Calculated properties

| Crystal | Symmetry | Theory | Result |
|---|---|---|---|
| AlKRb<sub>2</sub>As<sub>2</sub> | Ibam | r²SCAN+rVV10 | stiffness matrix element C<sub>11</sub> 27.1 GPa; stiffness matrix element C<sub>12</sub> 11.8 GPa; stiffness matrix element C<sub>13</sub> 7.6 GPa; stiffness matrix element C<sub>22</sub> 36.8 GPa; stiffness matrix element C<sub>23</sub> 14.5 GPa; stiffness matrix element C<sub>33</sub> 50.5 GPa |
| RbIF<sub>6</sub> | R-3 | r²SCAN shifted to the HSE06 gap | direct-transition absorption onset at α = 1 × 10⁴ cm⁻¹ 5.26 eV; computed blueshift of the absorption onset from the bandgap 0.05 eV; direct-transition absorption onset at α = 10 × 10⁴ cm⁻¹ 5.26 eV; direct absorption coefficient at 589 nm 0.00 per μm; η<sub>max</sub> of an ideal 0.5 μm thick solar cell (direct transitions only) 0.0 % |
| AlPdCu<sub>2</sub> | F-43m | DFT (r2SCAN) | cell volume per atom 12.9 Å^3/atom |
| ZrHfS<sub>6</sub> | Pm | r²SCAN+rVV10 | mean Bader basin volume V<sub>Bader</sub> of Hf 11.9 Å^3; mean Bader basin volume V<sub>Bader</sub> of Zr 12.1 Å^3; mean Bader basin volume V<sub>Bader</sub> of S 23.6 Å^3 |
| SrAgBi2 | P4/nmm | r²SCAN+rVV10 | optical dielectric constant (real part, 633 nm) -3.9; imaginary part of the relative permittivity at 633 nm 3.1 |
| AlAgSiSe<sub>4</sub> | I-4 | r²SCAN+rVV10 | stiffness matrix element C<sub>11</sub> 60.3 GPa; stiffness matrix element C<sub>12</sub> 24.7 GPa; stiffness matrix element C<sub>13</sub> 36.6 GPa; stiffness matrix element C<sub>33</sub> 57.1 GPa; stiffness matrix element C<sub>44</sub> 29.8 GPa; stiffness matrix element C<sub>66</sub> 26.5 GPa |
| C6H8N4S | C2/c | r²SCAN+rVV10 | average electron effective mass 3.90 m0 |
| Mn13Ge2 | P-1 | DFT (r2SCAN) | g(E<sub>F</sub>) 0.52 per eV per atom |